an As dangling bond (backed by three Ga) with added H near the interface of HfO2 on GaAs(110), 1.1 Å into the GaAs from interface 2, the lower (110) face of GaAs against HfO2
functional: TASK
remark: one site in one model; a lower structure may be missing; a nearby site is lower; a lower state of another sort isn't counted; includes a wider rearrangement of the stack; its depth differs with its charge; the same calculation in HSE06 missed its lab check
thermodynamic charge-state transition energy (0/-2) from the valence band top of GaAs: 1.48 eV

Ga vacancy near the Al2O3/Ga-terminated GaAs(001) interface, 9.0 Å into the GaAs from interface 2, the lower cation-terminated (001) face of GaAs against Al2O3, at a site bonded to 4 As
functional: TASK
remark: one site in one model; the same calculation in HSE06 missed its lab check
thermodynamic charge-state transition energy (-2/-3) from the valence band top of GaAs: 0.70 eV

As vacancy near the pseudomorphic Al0.25Ga0.75As/GaAs(001) interface, 6.4 Å inside the GaAs layer from interface no. 1, 4-fold Ga coordination
functional: HISS
remark: one site in one model; a metastable level in HSE06; the defect moves or rebonds away from this site; not converged with the cell's size; the same calculation in HSE06 missed its lab check
thermodynamic charge-state transition energy (-1/-2) from the valence band top of GaAs: 1.26 eV
thermodynamic charge-state transition energy (-2/-3) from the valence band top of GaAs: 0.81 eV